compound; space group; case; method; density of states within about 0.4 eV of the Fermi level [states/eV per atom]
delta-Al3Pd2; P-3m1; Ga substitutional on Al (Ga_Al) (6-fold site), 1-in-18 replacement; r2SCAN; 0.223
Al8NiCuMo2; P4/mmm; Cd substitutional on Al (Cd_Al), 1-in-16 replacement; LDA; 0.221